Task: estimate the transition-state theory on r²SCAN+rVV10 result for the etch step (*Si)GeH(OH)2 → *Si(OH) + GeH(OH)(g) (GeH(OH) leaving) on H-Si(111) surface with each top Si atom singly terminated (simulation box with 1.15 nm² in-plane area) (remark: this method missed its lab check on barriers).
Answer: log10 of the rate constant of crossing the barrier in s⁻¹ (25 °C) -6.6, log10 of the rate constant of crossing the barrier in s⁻¹ (250 °C) 1.6 and log10 of the rate constant of crossing the barrier in s⁻¹ (600 °C) 6.0

Task: estimate the transition-state theory on rev-vdW-DF2//r²SCAN+rVV10 result for the reaction O-H* + MoCl5 → O-MoCl4* + HCl (first ligand exchange) on α-phase Al$_2$O$_3$(0001) surface after hydroxylation, with an areal density of bridging OH of 15.3 nm⁻² (slab model with a 1.37 nm² lateral cell) (remark: r2SCAN+rVV10 missed its lab check on barriers).
Answer: log10 of the rate constant of crossing the barrier in s⁻¹ (from an intermediate, 100 °C) 7.1, log10 of the rate constant of crossing the barrier in s⁻¹ (from an intermediate, 200 °C) 8.5, log10 of the rate constant of crossing the barrier in s⁻¹ (from an intermediate, 300 °C) 9.4 and log10 of the rate constant of crossing the barrier in s⁻¹ (from an intermediate, 400 °C) 10.0

Task: estimate the transition-state theory on HSE06-D3(BJ)//r²SCAN+rVV10 result for the reaction Be (adatom) + Al (top layer) → Be (top layer) + Al (adatom) (an adatom's exchange into the top layer) on adsorbate-free AlN(11-20) (slab model with a 1.07 nm² lateral cell) (remark: not checked against measurements).
Answer: log10 of the rate constant of crossing the barrier in s⁻¹ (1100 °C) 8.9, log10 of the rate constant of crossing the barrier in s⁻¹ (1350 °C) 9.5 and log10 of the rate constant of crossing the barrier in s⁻¹ (1600 °C) 10.0

Q: What does transition-state theory on RPBE//r²SCAN+rVV10 give for the reaction MoO2Cl2 → MoO2Cl* + Cl* (dissociative adsorption) on adsorbate-free amorphous InGaZnO$_4$ (simulation box cross-sectional area: 1.16 nm2) (remark: r2SCAN+rVV10 missed its lab check on barriers; one patch of a glass that a learned potential made)?
A: The log10 of the rate constant of crossing the barrier in s⁻¹ (from the adsorbed state, 100 °C) is 6.7, the log10 of the rate constant of crossing the barrier in s⁻¹ (from the adsorbed state, 200 °C) is 8.1, the log10 of the rate constant of crossing the barrier in s⁻¹ (from the adsorbed state, 300 °C) is 9.0 and the log10 of the rate constant of crossing the barrier in s⁻¹ (from the adsorbed state, 400 °C) is 9.6.

Task: estimate the transition-state theory on HSE06-D3(BJ)//r²SCAN+rVV10 result for the reaction GeH3* → GeH* + H2(g) (elimination from an adsorbed fragment; the group's H leaves with one of its own H atoms) at the two atoms of one dimer (Ge-GeH3 and Ge-H) on otherwise H-covered Ge(001)-2×1 (2.56 nm² cell) (remark: not checked against measurements; a higher saddle may lie on the way; the surface rearranged as it relaxed).
Answer: log10 of the rate constant of crossing the barrier in s⁻¹ (300 °C) -1.7, log10 of the rate constant of crossing the barrier in s⁻¹ (400 °C) 0.5 and log10 of the rate constant of crossing the barrier in s⁻¹ (500 °C) 2.1

Q: What does transition-state theory on rev-vdW-DF2//r²SCAN+rVV10 give for the reaction H* + H* → H2(g) (recombinative desorption) at two neighbouring atoms of a step's edge (Ge-H and Ge-H) on H-terminated Si(001)-(2×1) with nonrebonded SB steps (slab model with a 4.73 nm² lateral cell) (remark: r2SCAN+rVV10 missed its lab check on barriers; a spin crossing wasn't calculated; a state with two lone dangling bonds may have a lower, spin-polarized form)?
A: The log10 of the rate constant of crossing the barrier in s⁻¹ (400 °C) is 2.0, the log10 of the rate constant of crossing the barrier in s⁻¹ (600 °C) is 4.7, the log10 of the rate constant of crossing the barrier in s⁻¹ (800 °C) is 6.4 and the log10 of the rate constant of crossing the barrier in s⁻¹ (1000 °C) is 7.6.

Q: What does transition-state theory on r²SCAN+rVV10 give for the reaction SiH2(g) + CH3* → CH2(SiH3)* (insertion in a surface bond) at a surface Si atom at a step's edge on otherwise H-covered 4H-SiC(000-1) with bilayer steps (a neighbouring Si bears H, 2.62 nm² cell) (remark: not checked against measurements)?
A: The log10 of the rate constant of crossing the barrier in s⁻¹ (from the adsorbed state, 1100 °C) is 9.3 and the log10 of the rate constant of crossing the barrier in s⁻¹ (from the adsorbed state, 1350 °C) is 9.8.

Task: estimate the transition-state theory on r²SCAN+rVV10 result for the reaction H* + H* → H2(g) (recombinative desorption) at two bonded surface atoms (Ga-H and N-H) on otherwise clean Al0.25Ga0.75N(10-10) (1.29 nm² cell) (remark: this method missed its lab check on barriers; one random arrangement of the alloy).
Answer: log10 of the rate constant of crossing the barrier in s⁻¹ (700 °C) 1.1, log10 of the rate constant of crossing the barrier in s⁻¹ (900 °C) 3.2 and log10 of the rate constant of crossing the barrier in s⁻¹ (1100 °C) 4.7